First-principles data

## CdSe(0001) contacted by MgIn
r2SCAN meta-GGA results
interface energy: -0.87 J/m²

## CdTe(110) contacted by PtSi
r2SCAN meta-GGA results
interface energy: 0.81 J/m²

## BAs(001) contacted by Pt<sub>2</sub>Si
r2SCAN meta-GGA results
interface energy: 0.82 J/m²

## 3C-SiC(110) contacted by TaMoN
r2SCAN meta-GGA results
interface energy: 0.70 J/m²

## Ti5Ge3 on ZnTe(110)
r2SCAN meta-GGA results
interface energy: 0.87 J/m²

## CdSe(0001) contacted by Mo
r2SCAN meta-GGA results
interface energy: 1.17 J/m²

## LaSi2 on c-BN(110)
r2SCAN meta-GGA results
interface energy: 2.81 J/m²

## Y5Si3 on Si(111), with segregated Sb
r2SCAN meta-GGA results
interface energy: 0.01 J/m²

## Si(001) contacted by α-FeSi<sub>2</sub>, with Pt segregated at the interface
r2SCAN meta-GGA results
interface energy: 0.87 J/m²

## ZrSi on Si(001), with segregated P
r2SCAN meta-GGA results
interface energy: 1.40 J/m²

## Ti5Si3 on Si(110), with segregated Li
r2SCAN meta-GGA results
interface energy: 0.64 J/m²

## 4H-SiC(000-1) contacted by ErAu<sub>2</sub>
r2SCAN meta-GGA results
interface energy: 1.85 J/m²

## Mo8P5 on GaAs(001)
r2SCAN meta-GGA results
interface energy: 1.24 J/m²

## CdZnTe<sub>2</sub>(001) contacted by GdSi
r2SCAN meta-GGA results
interface energy: -0.43 J/m²

## β-Ga<sub>2</sub>O<sub>3</sub>(100) contacted by NbRh
r2SCAN meta-GGA results
interface energy: -0.14 J/m²

## Cu2Sb on BeTe(001)
r2SCAN meta-GGA results
interface energy: 0.64 J/m²

## N-terminated diamond(001) contacted by NbB
r2SCAN meta-GGA results
interface energy: 3.04 J/m²

## Pb on InGaP2(001)
r2SCAN meta-GGA results
interface energy: 0.58 J/m²

## AlN(000-1) contacted by LaZn<sub>4</sub>
r2SCAN meta-GGA results
interface energy: 1.57 J/m²

## diamond(001) contacted by Zr<sub>2</sub>Cu
r2SCAN meta-GGA results
interface energy: 2.63 J/m²

## InP(001) contacted by Cr
r2SCAN meta-GGA results
interface energy: 0.91 J/m²

## CdSe(000-1) contacted by V
r2SCAN meta-GGA results
interface energy: 0.08 J/m²

## ZnS(110) contacted by TaGe<sub>2</sub>
r2SCAN meta-GGA results
interface energy: 1.09 J/m²

## O-terminated diamond(111) contacted by Pd<sub>2</sub>Si
r2SCAN meta-GGA results
interface energy: -3.44 J/m²

## diamond(001) contacted by LaPt<sub>5</sub>
r2SCAN meta-GGA results
interface energy: 4.39 J/m²

## V2AlC on SiGe(001)
r2SCAN meta-GGA results
interface energy: 0.80 J/m²

## CoSn2 on GaAs(110)
r2SCAN meta-GGA results
interface energy: 0.74 J/m²

## 3C-SiC(110) contacted by LaTe
r2SCAN meta-GGA results
interface energy: 2.18 J/m²

## c-BN(110) contacted by Hf<sub>3</sub>Rh<sub>5</sub>
r2SCAN meta-GGA results
interface energy: 3.60 J/m²

## Ge(111) contacted by LaGa<sub>2</sub>
r2SCAN meta-GGA results
interface energy: 0.05 J/m²

## AlGaN<sub>2</sub>(000-1) contacted by W<sub>2</sub>B
r2SCAN meta-GGA results
interface energy: 2.34 J/m²

## Mg2Au on AlN(000-1)
r2SCAN meta-GGA results
interface energy: 1.52 J/m²